DFT results

formula; case; method; remark; result
Sn-N bond-breaking reaction in wet etching of an oxidized tin nitride surface (modeled as the cluster Sn(OH)3-NHSn(OH)3) by aqueous HF2⁻; 3 further explicit waters, etchant at 1 mol/L, a path on which the metal first binds the new group; ωB97M-V/SMD//B3LYP-D4; "this method missed its lab check; the change with temperature is unreliable; the metal has fewer neighbors than in many solids, so may react far more easily than its film; the metal may hold too few waters; ωB97M-V's barriers on metals are below measured ones; forms with a further bridge, which can be much lower, were left out"; "Gibbs free energy barrier at 80 °C (largest rise from the reactants or any preceding minimum) 71.0 kJ/mol; log10(k_Eyring/s⁻¹) per bond at 80 °C with 1 mol/L etchant 2.4"
the transition state in the aqueous cleavage of the Si-H bond of SiH(GeH3)2-H (a cluster model of SiGe) by HF with H3O⁺; "3 further explicit waters, etchant at 1 mol/L, its parts already together, direct path with no adduct; at this point: Si-F forms, Si-H breaks and 3 H transfers"; B3LYP-D4/C-PCM; -; "distance between the central Si and the leaving H 1.701 Å; imaginary frequency magnitude 906 cm⁻¹; forming Si–F bond distance 1.818 Å; angle between the incoming and leaving groups at the reaction center 179 degrees"